monoclinic N2 Pt1 S2 (C2/m) by r²SCAN and r²SCAN+rVV10 → static εr 7